Computed values

## the gas-phase dissociation SiH3(SMe) → SiH3 + SMe
B2GP-PLYP-D3(BJ)//ωB97X-D3(BJ) results
remark: not checked against measurements
BDE(0 K): 3.52 eV

## gas-phase dissociation SnH2Me2 → SnH2Me + CH3
CCSD(T)//ωB97X-D3(BJ) results
remark: not checked against measurements
BDE(0 K): 2.96 eV

## gas-phase dissociation ZnMe(hfac) → ZnMe + hfac, hfac: hexafluoroacetylacetonato
r2SCAN-D4//ωB97X-D3(BJ) results
remark: not checked against measurements
BDE(0 K): 4.40 eV

## dissociation of Mo(O)HCl into Mo(O)H and Cl in the gas phase
B2GP-PLYP-D3(BJ)//ωB97X-D3(BJ) results
remark: not checked against measurements
BDE(0 K): 4.73 eV

## gas-phase dissociation MoCpH → MoCp + H
PBE0-D3(BJ)//ωB97X-D3(BJ) results
remark: not checked against measurements; a ground state's spin is unsure
BDE(0 K): 2.99 eV

## gas-phase dissociation Zr(OMe)3(SMe) → Zr(OMe)3 + SMe
B2GP-PLYP-D3(BJ)//ωB97X-D3(BJ) results
remark: not checked against measurements
BDE(0 K): 3.71 eV

## the gas-phase dissociation SnClI2 → SnI2 + Cl
B2GP-PLYP-D3(BJ)//ωB97X-D3(BJ) results
remark: not checked against measurements
BDE(0 K): 2.02 eV

## gas-phase dissociation ZrCpF → ZrF + Cp
PBE0-D3(BJ)//ωB97X-D3(BJ) results
remark: not checked against measurements; a ground state's spin is unsure
BDE(0 K): 4.87 eV